## MgLi2SiTe4 (I-42m)
PBE0 results
calculated band gap: 2.99 eV

## BaCaClP (R3m)
PET-MAD-S 1.6 (machine-learned potential) results
lowest optical phonon frequency at Γ (imaginary shown as negative): 86.14 1/cm

## BiCsInK (R3m)
HSE12 results
electron effective mass: 0.41 m_0

## AlGa5P4Sb2 (P3m1)
r²SCAN results
E_f: -0.36 eV/atom

## IrOs5 (Amm2)
PET-OMat-S (machine-learned potential) results
atomic volume: 14.4 A^3/atom

## AsO5V (P4/nmm)
HSE06+D3 results
volumetric mass density: 3.807 g cm⁻³
nearest-neighbor distance averaged over all atoms: 1.650 Å
lattice constant a: 6.382 Å
unit-cell parameter c: 4.409 Å
⟨d⟩ from the As site to its 4 NNs: 1.686 Å

## B5Ga3N6Sb2 (Pm), at p = 2.5 GPa
PET-MAD-S 1.6 (machine-learned potential) results
remark: doubtful: it relaxed to a cell whose proportions differ from the given one's by over 8%
atomic volume: 12.7 A^3/atom

## Ga7AlN8 (Cm)
r²SCAN results
shortest bond length from Al to its first coordination sphere: 1.897 Å
first-shell Al bond distance (max.): 1.907 Å

## C24H15F6O8NS8 (P-1)
rVV10 results
remark: without LO-TO splitting
highest-frequency Γ mode without LO–TO splitting: 3154 1/cm

## AgAlBaF6 (P312)
AM05 results
remark: doubtful: it includes the strain energy of another functional's geometry
E_f: -3.10 eV/atom

## C2GaHf3 (P63/mmc)
PET-MAD-S 1.6 (machine-learned potential) results
E_f: -0.98 eV/atom

## AgSe2Y (R-3m)
SevenNet-0 (machine-learned potential) results
E_f: -1.19 eV/atom

## AlGaTe2 (P-6m2)
HSE06+D3 results
atomic volume: 31.2 A^3/atom

## CoMg5Ni2O8 (P4/mmm)
AM05 results
remark: not the ground state
calculated band gap: 0.00 eV

## AuInNi8Sn2 (P3m1), at p = 4 GPa
HSE results
atomic volume: 13.1 A^3/atom

## Cd2Pb3SnTe6 (P-3m1), P-3m1 configuration, 0% heteroatomic pairs
HSE results
E_f: -0.40 eV/atom